Calculated properties

## HfZrO4 (P-1), interstitial P, an ordered alloy
DD-RSH-CAM results
P–O nearest-neighbour bond length for charge +5: 1.60 angstrom
P–O nearest-neighbour bond length for charge +3: 1.56 angstrom
P–O nearest-neighbour bond length for charge +1: 1.66 angstrom
P–O nearest-neighbour bond length for charge -1: 1.72 angstrom
P–Zr nearest-neighbour bond length for charge -3: 2.46 angstrom